Computed values

NbCrSrBaO$_6$ in F-43m, magnetic moments reversed on every other (001) plane by PBEsol+SOC -> magnetic moment per atom 0.00 Bohr magnetons per atom
delafossite ScCuO2 in R-3m, +3% biaxial strain in the (0001) plane by PBEsol (remark: doubtful) -> direction-averaged hole mass m$_h$ (harmonic mean) 0.948 m_0
AlFe$_2$Hf in Fm-3m by PBEsol -> near-Fermi-level density of states (DOS, window half-width ≈ 0.2 eV) 1.021 states/eV per atom, mean Fermi speed 2.088 10⁵ m/s, spin polarization near the Fermi level -71.11 %, max. atomic spin moment m$_s$ 0.511 Bohr magnetons
Sc2CuInO5 in P3m1, at 6 GPa by HSE06 -> theoretical smallest direct gap 0.245 eV